Within r²SCAN, a (111) slab of Ir3Cr (Pm-3m, #221) (t_film = 6.5 Å) is found to have an electronic density of states near the Fermi level (within about 0.2 eV) of 1.085 states/eV per atom and a highest spin magnetic moment among all atomic sites of 3.182 μB. A (101)-cut slab of Co2BaN2 (ca. 8 Å thick, in the ordered crystal's own setting, outermost Co sites occupied by Cu) was studied in r²SCAN (remark: doubtful), where its ionisation energy equals 3.1 eV. Within GGA-PBEsol, HgMg3Te3Se (R3m, #160) is found to have a compression modulus of 38 GPa. AlGa3Ir4 (P4/mmm, #123) was studied in vdW-DF-cx, where its electronic density of states near the Fermi level (within about 0.4 eV) equals 0.313 states/eV per atom. A (110) slab of CsO (Cmce, #64) (t_film = 8.0 Å) was studied in r²SCAN+D4, where its surface energy per unit area equals 0.3 J m⁻². Within N12-SX, a (100) slab of SnAgBaNaSe4 (I-4, #82) (t_film = 14.8 Å) (remark: doubtful: it includes the strain energy of another functional's geometry) is found to have a surface energy per unit area of 0.2 J m⁻². Within HSE06, Zn3Cd3Te2S2Se2 (Cm, #8) is found to have a calculated bandgap of 1.2 eV. Within PET-OMat-S (machine-learned potential), a (001) slab of FeLa3C3 (Cmcm, #63) (t_film = 8.2 Å) is found to have a surface energy per unit area of 0.7 J m⁻². Ti3Fe4P4 (Immm) was studied in GGA-PBEsol, where its electronic density of states near the Fermi level (within about 0.4 eV) equals 0.740 states/eV per atom. Within BEEF-vdW, a (001)-cut slab of Ga2Zn2Au5 (ca. 10 Å thick, in the ordered crystal's own setting, outermost Au sites occupied by Ag) is found to have a work function Φ of 4.3 eV. A (100) slab of PdIrGe (P4/nmm, #129) (t_film = 7.7 Å) was studied in r²SCAN, where its electronic density of states near the Fermi level (within about 0.2 eV) equals 0.548 states/eV per atom. Within HSE06, a (11-20) slab of Cd3MgS2Se2 (R3m, #160) (t_film = 10.5 Å) is found to have an average nearest-neighbor distance of 2.516 Å, a film thickness (nucleus to nucleus) of 9.133 Å and a shortest nearest-neighbor distance of 2.380 Å. TaTiMoPt (I4/mmm) was studied in OFR2 (remark: doubtful: it includes the strain energy of another functional's geometry), where its enthalpy of mixing ΔH_mix from the P4/mmm end members Ti2MoPt and Ta2MoPt equals -22.03 meV/atom. Neutral gallium on the yttrium site (Ga_Y) (14-fold site) in GaInAg2Y4 (R-3m, #166) (32-site supercell, all Δμ = 0 relative to the elemental phases) was studied in r²SCAN, where its defect formation enthalpy ΔH_f equals 1.1 eV. The (11-20) surface of SnGe4S2Se3 (R3m) (5.9 Å film) was studied in MACE-MPA-0 (machine-learned potential), where its surface energy per unit area equals 0.3 J m⁻². ZnGdPO (R-3m, #166) was studied in EV93, where its highest spin magnetic moment among all atomic sites equals 6.744 μB. A (100) slab of Co2CaBP (I4mm, #107) (t_film = 3.6 Å) was studied in r²SCAN (remark: doubtful: it includes the strain energy of another functional's geometry), where its surface energy per unit area equals 2.1 J m⁻². Within GGA-PBEsol, Bi substituting for Si (next to 5 Si, 4 Ta and 1 W) in TaWSi4 (C2/m) (1 in 24) is found to have an electronic density of states near the Fermi level (within about 0.4 eV) of 0.249 states/eV per atom. Te substituting for S (2-fold site) in PdGeS2Se (C2/m) (1 in 12) was studied in vdW-DF2, where its calculated largest spacing between adjacent energy levels near the Fermi level equals 0.880 eV and its calculated occupied-unoccupied gap equals 0.880 eV. Within GGA-PBEsol, WSeO6 (R-3, #148) is found to have a volume per atom of 11 Å³/atom. Neutral aluminum on the yttrium site (Al_Y) in Al8NiY2 (P4/mmm, #123) (33-site supercell, all Δμ = 0 relative to the elemental phases) was studied in PET-OMat-S (machine-learned potential), where its defect formation enthalpy ΔH_f equals 2.6 eV. A (001) slab of Sn2Cu (Pnma, #62) (t_film = 5.9 Å) was studied in SG4, where its work function Φ equals 4.2 eV. Within r²SCAN, a (001) slab of TiBaO3 (P2_1/m, #11) (t_film = 12.6 Å) is found to have an ionisation energy of 5.4 eV. Within HSE06, A15 IrMo3 is found to have an electronic density of states near the Fermi level (within about 0.4 eV) of 0.883 states/eV per atom.